r2SCAN+rVV10 gives amorphous Zn56Si30Sn14 oxide (remark: a learned potential made the glass) a ρ of 4.615 g/cm³, an elastic modulus (E) of 82.7 GPa, an average number of nearest neighbors per cation of 4.42, an average nearest-neighbor bond length of 1.908 Å and a formation energy relative to the pure elements of -2.10 eV per atom.

DFT-r2SCAN gives glassy Ca<sub>68</sub>Zr<sub>20</sub>La<sub>12</sub> (remark: a learned potential made the glass) a ρ of 2.678 g/cm³, an average number of nearest neighbors per atom of 12.2, an average nearest-neighbor bond length of 3.775 Å and a formation energy relative to the pure elements of 0.165 eV per atom.

r2SCAN with HSE06's shift predicts that Si<sub>52</sub>H<sub>48</sub> glass (at.%, density 2.115 g/cm³) (remark: a learned potential made the glass; this method failed a lab check: refractive index) has a n(633 nm) of 3.212.

r2SCAN+rVV10 gives amorphous Al48Si30B22 oxide (remark: a learned potential made the glass) a ρ of 2.506 g/cm³, an elastic modulus (E) of 84.4 GPa, an average number of nearest neighbors per cation of 4.00, an average nearest-neighbor bond length of 1.673 Å and a formation energy relative to the pure elements of -2.94 eV per atom.

r2SCAN+rVV10 gives (Al<sub>2</sub>O<sub>3</sub>)<sub>0.307</sub>(HfO<sub>2</sub>)<sub>0.471</sub>(WO<sub>3</sub>)<sub>0.222</sub> glass (remark: a learned potential made the glass) a ρ of 6.358 g/cm³, an elastic modulus (E) of 117 GPa, an average number of nearest neighbors per cation of 5.27, an average nearest-neighbor bond length of 1.939 Å and a formation energy relative to the pure elements of -3.16 eV per atom.

r2SCAN with HSE06's shift gives Ga<sub>13</sub>Si<sub>7</sub>Sb<sub>50</sub>S<sub>30</sub> glass (remark: a learned potential made the glass) a n(1550 nm) of 4.566.

a learned potential gives (Al<sub>2</sub>O<sub>3</sub>)<sub>0.328</sub>(Y<sub>2</sub>O<sub>3</sub>)<sub>0.291</sub>(SiO<sub>2</sub>)<sub>0.381</sub> glass a ρ of 3.687 g/cm³, a number density of atoms of 77.07 atoms/nm³ and a coordination number averaged over all cations of 5.065.

DFT-r2SCAN predicts that glassy Fe<sub>42</sub>Ni<sub>23</sub>B<sub>35</sub> (remark: a learned potential made the glass) has a ρ of 7.318 g/cm³, an average number of nearest neighbors per atom of 11.8, an average nearest-neighbor bond length of 2.357 Å and a formation energy relative to the pure elements of -0.0659 eV per atom.

DFT-r2SCAN gives glassy Cu<sub>50</sub>Y<sub>50</sub> (at.%) (remark: a learned potential made the glass) a ρ of 5.807 g/cm³, an average number of nearest neighbors per atom of 11.7, an average nearest-neighbor bond length of 3.111 Å and a formation energy relative to the pure elements of -0.143 eV per atom.

DFT-r2SCAN gives glassy Fe<sub>84</sub>Co<sub>6</sub>B<sub>10</sub> (remark: a learned potential made the glass) a ρ of 7.558 g/cm³, an average number of nearest neighbors per atom of 12.4, an average nearest-neighbor bond length of 2.528 Å and a formation energy relative to the pure elements of 0.0839 eV per atom.

DFT-r2SCAN predicts that Ni<sub>50</sub>Mo<sub>10</sub>B<sub>40</sub> glass (at.%) (remark: a learned potential made the glass) has a ρ of 7.855 g/cm³, an average number of nearest neighbors per atom of 11.3, an average nearest-neighbor bond length of 2.325 Å and a formation energy relative to the pure elements of -0.154 eV per atom.

r2SCAN with HSE06's shift predicts that SiO<sub>0.478</sub>N<sub>1.015</sub> glass (remark: a learned potential made the glass) has a calculated Tauc gap of 5.02 eV and a n(633 nm) of 1.860.